Computed values

Within DFT-PBEsol, AgBS₂ (space group No. 4) is found to have a m_e* of 1.43 m₀. RbNa2H2F (space group I4/mmm) was studied in TM, where its m_e* equals 1.11 m₀.